BEEF-vdW predicts that HfN2W [P-6] has a volume of 12 Å³/atom.
WC gives MgS [F-43m] a bulk modulus of 58 GPa. In the lab, MgS (Fm-3m) shows a bulk modulus of 78.9 GPa.
LDA+SOC predicts that a sheet of YSiTe3 [P-31m] (3 layers) has an electron affinity of 5.0 eV.
PBEsol+DMFT predicts that Si substituting for Ge in Fe2CoGe [F-43m] (1 in 8) has a largest lasting moment of a d shell in the paramagnet of 2.510 μB and a largest instantaneous moment of a d shell of 2.719 μB.
HSEsol predicts that the (11-20) surface of Pb3Se2Sn2Te3 [R3m] (thickness t = 6.6 Å) has a calculated band gap of 0.9 eV.
rev-vdW-DF2 gives a Ga substitutional on Ti in ordered PbZr0.5Ti0.5O3 [R3m] (1-in-4 replacement) a calculated widest gap near the Fermi level of 2.654 eV and a calculated gap between filled and empty levels of 0.000 eV.
BLYP gives the (11-20) surface of AlB2-type TaB2 [P6/mmm] (9.3 Å film) a work function of 4.5 eV. Experimentally, TaB2 (P6/mmm) has a work function of 4.09 eV (298 K).
rVV10 predicts that a freestanding sheet of PtSe6SnV [Cm] (1-layer) has a formation energy of -0.3 eV/atom.
rVV10 gives Cs2MoF6 [P-3m1] (remark: doubtful: the cell's symmetry or starting geometry may have kept it from a lower structure) a calculated widest gap near the Fermi level of 4.116 eV and a calculated gap between filled and empty levels of 0.140 eV.
PBEsol gives AgAuPtZn [P4mm] a density of states within about 0.4 eV of the Fermi level of 0.282 states/eV per atom.
PBEsol gives MnPd4Al5 [P4/mmm] (remark: without LO-TO splitting) a highest zone-center phonon frequency of 339 cm-1.
LDA predicts that a neutral Ga-on-Y antisite defect in Ga2YZn6 [P4/mmm] (36-atom supercell, elemental reference states) (remark: doubtful: it includes the strain energy of another functional's geometry) has a formation energy of 3.3 eV.